Simulation summary

We ran RPBE on Ir self-diffusion along the Σ5 (210)[001] symmetrical tilt grain boundary in face-centred cubic Ir (remark: the same calculation in r2SCAN missed its lab check) and found that its formation energy of the Ir vacancy is 1.25 eV and its formation energy of the Ir self-interstitial is 1.80 eV.